DFT results

Within DFT-PBE, tetragonal Co2FeP (I-4) is found to have a volume of 11 Å³ per atom.
Pb5Bi2O8 (I4/mmm) was studied in hybrid DFT (HSE06), where its calculated band gap equals 1.6 eV.
Within DFT (r2SCAN), Zr2Cu8Be9 (R-3m) is found to have a volume of 11 Å³ per atom.
trigonal ordered Sc0.5Al0.5N (P3m1) was studied in hybrid DFT (HSE06), where its net magnetic moment equals 0.0 μB per atom.
Within DFT (r2SCAN), TiFeGe (P-62m) (no spin) is found to have a formation energy of -0.4 eV per atom.
Within DFT-PBE, tetragonal Ir4NdB4 (P4_2/n) is found to have a formation energy of -0.6 eV per atom.
Within DFT (r2SCAN), cubic SnGd6Sb (Fm-3m) is found to have a formation energy of -0.6 eV per atom.
rhombohedral HfSeS (R3m) was studied in DFT (r2SCAN), where its volume equals 26 Å³ per atom.
triclinic C4S4F6 (P-1) was studied in r2SCAN+D4, where its density equals 2.14 g/cm³.
Within r2SCAN+U, BaLaCoO4 (I4mm) (remark: the magnetic order is undecided) is found to have a net magnetic moment of 0.3 μB per atom.
Within DFT (r2SCAN), hexagonal BiAuEu (P6_3mc) is found to have a volume of 28 Å³ per atom.
SrBi2Al2O7 (I4/mmm) was studied in r2SCANh, where its volume equals 12 Å³ per atom.
Within DFT (r2SCAN), GdRhBi (Pnma) is found to have a largest atomic moment of 7.09 μB, a magnetisation of 0.00 T, a size of the spin polarisation at Fermi level of 0.0 % and a lead of parallel spins over the best other order of -6 meV per magnetic atom.
Within the learned potential PET-MAD, at its own relaxed structure and not DFT's, triclinic Sc5Te3Br9 (P-1) is found to have a volume in a learned potential, at its own relaxed structure of 32.28 Å³ per atom, a formation energy in a learned potential, at its own relaxed structures of -1.777 eV per atom and an energy above rivals in a learned potential, at its own relaxed structures of 43 meV per atom.
Within DD-RSH-CAM with spin-orbit coupling, CsCl-type TlBr (Pm-3m) is found to have a calculated excess of the least direct gap over the band gap by DD-RSH-CAM of 0.44 eV.
Within DFT (r2SCAN), tetragonal Mo2B(001) surface (I4/mcm) is found to have a surface energy of 3.0 J/m².